Crystal; Case; Theory; Remark; Result
ZrO₂ glass; reaction Zr-O + CH3OH → Zr-OCH3 + H-O of one molecule with one Zr-O bond, representative Zr–O bond of 2.38 Å, attacked Zr 6-coordinated by O, leaving O bonded to 4 Zr at 86°, 92° and 92° to the bond, product state; r2SCAN+rVV10; "a learned potential made the glass; other bonds change too; the molecule splits at another bond first"; "Bader charge of the attacked Zr 2.64 e; Bader charge of the leaving O -1.31 e; Bader charge of the molecule's O -1.24 e; Bader charge of the transferred H 0.58 e"
Zr₂Al₂O₇ glass; reaction Zr-O + HBr → Zr-Br + H-O of one molecule with one Zr-O bond, at one 2.17 Å bond picked as typical, with the attacked Zr bonded to 8 O, and the leaving O to 1 Al and 2 Zr at angles of 97° and 112° to the bond, before the molecule comes; r2SCAN+rVV10; a learned potential made the glass; "Bader charge of the attacked Zr 2.66 e; Bader charge of the leaving O -1.43 e"